Computed values

compound; symmetry; system; theory; remark; phonon thermal conductivity in the a direction inside one 100 nm grain [W/mK]; intragrain lattice thermal conductivity along b for a grain size of 100 nm [W/mK]; lattice thermal conductivity along the c axis within a single 100 nm grain [W/mK]
Sn₂ZnMgAs₄; I-4; at 600 K; r2SCAN+rVV10; -; 2.9; 2.9; 2.9
GaRuF6; R-3; at 600 K; r²SCAN; -; 4.5; 4.5; 6.2
KCaBe₂B₂O₆F; P-31c; at 300 K; r²SCAN; -; 4.3; 4.3; 2.6
CuRbO₂; Cmcm; at 600 K; r²SCAN; -; 0.55; 0.94; 5.6
FeInB₂O₆; R-3; at 600 K; r2SCAN+U; -; 5.3; 5.3; 3.8
olivine NiPO₄; -; at 300 K; r2SCAN+U; -; 4.3; 5.3; 5.0
MnAsS4; C2/m; at 300 K; r2SCAN+rVV10; "metallic, and in good metals electrons carry most of the heat; the lattice part leaves out scattering by electrons, so may be too high"; 1.2; 13; 13
Ga4Al2O9; P-3c1; at 600 K; r²SCAN; -; 4.3; 4.3; 4.7
ordered Sr₀.₅Ca₀.₅O₂; C2; at 300 K; r²SCAN; -; 4.3; 4.3; 3.5
Fe2(SeO3)3; P63/m; at 600 K; r2SCAN+U; -; 0.88; 0.88; 2.5
In₆TeO₁₂; R-3; at 600 K; r²SCAN; -; 1.8; 1.8; 2.4
Sr₆ScAlB₆O₁₈; R-3; at 600 K; r²SCAN; -; 1.4; 1.4; 1.9